compound	space group	case	theory	result
Fe2RhO4	Fd-3m	-	r²SCAN	largest atomic spin magnetic moment 3.980 μB
orthorhombic RbFeTiO<sub>4</sub>	Imm2	-	PBE+U	largest atomic spin magnetic moment 4.180 μB
CuF<sub>2</sub> (copper(II) fluoride)	-	2D sheet, +2.4% biaxial strain in its plane	PBEsol	largest atomic spin magnetic moment 0.000 μB
monoclinic Li<sub>2</sub>MnFeO<sub>4</sub>	P2	-0.75% uniaxial strain along [010]	PBEsol	largest atomic spin magnetic moment 3.580 μB; E<sub>strain</sub> 0.263 meV/atom; uniaxial tensile stress (negative in compression) -1.033 GPa